DFT results

Q: What does GGA-PBE give for CdSiN2 (R3m)?
A: The atomic volume is 13 Å^3/atom.

Task: estimate the SevenNet-0 (machine-learned potential) result for TiMo2NiSi4 (Pm) (-2% uniaxial strain along [100]) (remark: doubtful: it relaxed to a cell whose proportions differ from the given one's by over 8%).
Answer: energy difference ΔE with respect to the unstrained lattice 2.029 meV/atom and uniaxial stress (+ tensile, − compressive) -2.237 GPa

Task: estimate the PBE0@PBE result for hexagonal InGaS2 (P-6m2, #187) (on the lattice of InGaSe2).
Answer: calculated minimum direct band gap 1.889 eV

Task: estimate the PBE0 result for YGaO3 (R-3) (R-3 order with 71% unlike pairs) (remark: doubtful: it includes the strain energy of another functional's geometry).
Answer: relative energy taking the R32 atomic ordering with 71% unlike-species pairs as zero -49.05 meV/atom

Task: estimate the GGA-PBEsol result for full-Heusler VMn2Al (remark: doubtful; without LO-TO splitting).
Answer: highest phonon wavenumber at q = 0 (without LO–TO splitting) 384 1/cm

Task: estimate the MACE-MPA-0 (machine-learned potential) result for orthorhombic BaCaTi2O6 (Cmcm, #63).
Answer: E_f -3.2 eV atom⁻¹

Task: estimate the DFT-LDA result for Fe4HgPb (P-6m2) (on the lattice of Ru4HgPb).
Answer: average DOS within approximately ±0.2 eV of the Fermi level 1.137 states/eV per atom, spin polarisation in the vicinity of the Fermi level -68.92 % and maximum atom-resolved spin moment 2.738 μ_B

Q: What does DFT-LDA give for rhombohedral TiHfCN (R3m, #160) (+0.75% shear strain between [1-100] and [0001])?
A: The average DOS within approximately ±0.2 eV of the Fermi level is 0.300 states/eV per atom and the ⟨vF⟩ is 6.610 10⁵ m/s.

Q: What does PBEsol0 give for trigonal TlGaSSe (P3m1, #156) (remark: doubtful: the step to a band edge, which was taken from another method's bands, may not hold here)?
A: The calculated electronic band gap is 1.3 eV.

Task: estimate the DFT-LDA result for orthorhombic SnGeSi2O8 (Imm2, #44) (+2% biaxial strain in the (010) plane).
Answer: effective mass of electrons 0.29 m_e

Task: estimate the r2SCAN meta-GGA result for orthorhombic SrCoB3O7 (Cmme, #67).
Answer: calculated band gap on the k-point mesh, which may exceed the true gap (0 if below 0.1 eV) 0.74 eV

Q: What does GGA-PBE give for tetragonal InYAl2N4 (P-42m, #111) (+1.5% biaxial strain in the (110) plane, other dimensions held)?
A: The effective mass of electrons is 0.21 m_e.

Q: What does GGA-PBE give for CoFe (C2/m)?
A: The E_f is 0.0 eV atom⁻¹.

Q: What does r2SCAN meta-GGA give for L10 AgAu (-1% uniaxial strain along [100])?
A: The atomic volume is 17 Å^3/atom.

Q: What does GGA-PBE give for TaNbO5 (Pmm2) (+1% uniaxial strain along [001], other dimensions held)?
A: The effective mass of electrons is 0.63 m_e.

Q: What does GGA-PBE give for tetragonal K3NbO8 (I-42m, #121)?
A: The mass density is 2.925 g/cm³, the mean NN distance is 1.859 Å, the cell parameter a is 6.899 Å, the c-axis lattice parameter is 8.067 Å and the mean radius of the first coordination shell around the potassium site is 2.987 Å.
When it is measured, a = 6.79, c = 7.88 Å (K3CrO8 type).

Q: What does GGA-PBEsol give for trigonal TiMo4Cr3N8 (P3m1, #156) (at 4 GPa)?
A: The atomic volume is 9 Å^3/atom.

Q: What does PW91 give for Ni2In-type Rb2S (P63/mmc)?
A: The calculated minimum direct band gap is 1.899 eV.

Task: estimate the GGA-PBEsol result for MnP-type NiGe (+2.25% shear strain between [100] and [010]).
Answer: mean NN distance 2.324 Å, distance from nickel to the closest atom in its first coordination shell 2.324 Å and first-shell Ni bond distance (max.) 2.770 Å

Task: estimate the GGA-PBE result for tetragonal Mg2TlInH6 (P4/mmm, #123) (+3.6% biaxial strain in the (100) plane).
Answer: atomic volume 14 Å^3/atom

Task: estimate the GFN1-xTB (tight binding) result for tetragonal GaAlP2 (P-4m2, #115) (+1.5% biaxial strain in the (001) plane) (remark: without LO-TO splitting).
Answer: highest phonon wavenumber at q = 0 (without LO–TO splitting) 385 1/cm

Q: What does MS2 give for orthorhombic Pd2InGe (Pmn2_1, #31)?
A: The average DOS within approximately ±0.2 eV of the Fermi level is 0.312 states/eV per atom.

Q: What does DFT-LDA give for orthorhombic TiTa (Cmmm, #65) (+0.5% biaxial strain in the (010) plane) (remark: doubtful: it includes the strain energy of another functional's geometry)?
A: The energy difference ΔE with respect to the unstrained lattice is 5.411 meV/atom.

Task: estimate the PBEsol+U result for orthorhombic HfSn3O8 (C222, #21) (on the lattice of HfTi3O8).
Answer: hole effective mass (harmonic mean over directions) 2.138 m_e